Calculated properties

crystal, space group, theory, enthalpy of formation [eV atom⁻¹]
ZrIn2Al, I-4m2, LAK, -0.3
CdMg₃O₄, "R-3m, no. 166", HSE, -2.3